Simulation summary

Crystal	Space group	Functional	Density of states N(E) averaged over approximately EF ± 0.2 eV [states/eV per atom]
tetragonal Cu2Cd2N	P4/mmm, No. 123	DFT (r2SCAN)	0.360